First-principles data

Q: What does PET-OMat-S (machine-learned potential) give for HfZr2Zn3 in P4/mmm, #123?
A: The lowest optical phonon at the zone centre (negative if imaginary) is 82.74 cm⁻¹.

Task: estimate the PBEsol result for RbLi2InCl6 in R-3, #148.
Answer: lowest optical phonon at the zone centre (negative if imaginary) 46.86 cm⁻¹

Task: estimate the EAM (force field) result for CoNi3Cu2 in P-3m1, #164.
Answer: lowest optical phonon at the zone centre (negative if imaginary) 111.2 cm⁻¹

Q: What does PBEsol give for Zr2Ta3Ge4 in P21/c, #14?
A: The lowest optical phonon at the zone centre (negative if imaginary) is 85.98 cm⁻¹.

Task: estimate the PBEsol result for Mg4NiCu in P4/mcc, #124.
Answer: lowest optical phonon at the zone centre (negative if imaginary) 74.93 cm⁻¹

Q: What does PBEsol give for Ga3Al2N2P3 in I-4m2, #119?
A: The lowest optical phonon at the zone centre (negative if imaginary) is 80.85 cm⁻¹.

Q: What does PBEsol give for Ga2Al2N3P in R3m, #160?
A: The lowest optical phonon at the zone centre (negative if imaginary) is 73.30 cm⁻¹.

Task: estimate the MACE-MPA-0 (machine-learned potential) result for CaLa4Zn5 in P4/mmm, #123.
Answer: lowest optical phonon at the zone centre (negative if imaginary) 33.74 cm⁻¹

Task: estimate the EAM (force field) result for CoPtCu2 in I4/mmm, #139.
Answer: lowest optical phonon at the zone centre (negative if imaginary) 141.1 cm⁻¹

Task: estimate the PBEsol result for Mg2InBi in Pmmn, #59.
Answer: lowest optical phonon at the zone centre (negative if imaginary) 27.53 cm⁻¹

Q: What does PET-MAD-S 1.6 (machine-learned potential) give for MgScRhPd in F-43m?
A: The lowest optical phonon at the zone centre (negative if imaginary) is 141.1 cm⁻¹.

Task: estimate the MACE-MPA-0 (machine-learned potential) result for WFePt2 in I4/mmm, #139.
Answer: lowest optical phonon at the zone centre (negative if imaginary) 111.0 cm⁻¹